Calculated properties

When CrFe2Si3 (#65) is calculated with PBEsol, the magnetocrystalline anisotropy constant K (K > 0 for an easy axis) is -0.447 MJ/m³, the orbital moment of the most magnetic element is 0.028 μ_B, the νH is 0.250, the isotropic aggregate VP is 7.728 km s⁻¹, the shear sound speed (polycrystalline) is 4.462 km s⁻¹ and the Debye characteristic temperature from elastic data is 623.7 K.